First-principles data

crystal, case, theory, remark, result
"fluorinated α-Al2O3(1-102), with 8.2 terminal F and 8.2 bridging F per nm²", "etch step *AlF + *O + HF(g) + HF(g) → *AlF-F + *O-H + HF(g), where F is shared with Al (HF splitting its H-F bond over AlF and O, with a second HF as the proton's relay), at a site with one Al that starts bonded to O at 1.83, O at 1.85, O at 1.88, O at 1.94, O at 2.00 and F at 1.93 Å, 1.22 nm² cell", r2SCAN+rVV10, "not checked against measurements; the surface is metastable, as it has a lower form", co-adsorption energy of both molecules before reaction (negative if bound) -2.31 eV
"NH2/NH-terminated β-Si3N4(0001) (6.0 NH2/nm², 6.0 NH/nm²)", "etch step (*N)2(*NH)Ge(NH2) + HF(g) + H2O(g) → (*N)2(*NH)GeF + H2O(g) + NH3(g) (HF replacing NH2, with H2O as the proton's relay; Ge in place of the reacting Si atom), cell area 1.50 nm²", rev-vdW-DF2//r2SCAN+rVV10, not checked against measurements, co-adsorption energy of both molecules before reaction (negative if bound) -1.43 eV
"Ge(110), with one H on each top Ge atom", "etch step (*Ge)Ge(OH)3 + H2O(g) + NH3(g) → *GeH + Ge(OH)4(g) + NH3(g) (H2O breaking the last Ge-Ge back bond, with NH3 as the proton's relay; once the site has reacted with 2 H2O), 1.36 nm² cell", RPBE//r2SCAN+rVV10, not checked against measurements, co-adsorption energy of both molecules before reaction (negative if bound) -0.45 eV
α-cristobalite SiO2(101) with 4.9 Cl per nm², "etch step (*O)3SiCl + HF(g) + NH3(g) → (*O)2SiClF + *OH + NH3(g) (HF breaking the Si-O back bond, with NH3 as the proton's relay), 1.63 nm² cell", rev-vdW-DF2//r2SCAN+rVV10, not checked against measurements, "co-adsorption energy of both molecules before reaction (negative if bound) -0.94 eV; reaction energy (from the separated reactants to the separated products) 0.20 eV; reaction energy (from the separated reactants to the separated products, at the best site found) -0.28 eV; reaction energy (from the separated reactants to the adsorbed products, before desorption) -0.43 eV"